DFT results

- the second transition state in the aqueous cleavage of the Al-N bond of Al(OH)2(H2O)-NH2 (a cluster model of AlN) by HCl, 3 further explicit waters, etchant at 1 mol/L, its parts already together, a path on which the metal first binds the new group; at this point: Al-N breaks: B3LYP-D4/C-PCM r(Al–N_leaving) 3.049 Å, magnitude of the imaginary vibrational frequency 151 1/cm
- the transition state in the aqueous cleavage of the Al-N bond of Al(OH)2(H2O)-NHAl(OH)2(H2O) (a cluster model of AlN) by water (helped by NH3), 3 further explicit waters, etchant at 1 mol/L, hydrolysis; at this point: Al-N breaks: B3LYP-D4/C-PCM r(Al–N_leaving) 2.913 Å, magnitude of the imaginary vibrational frequency 112 1/cm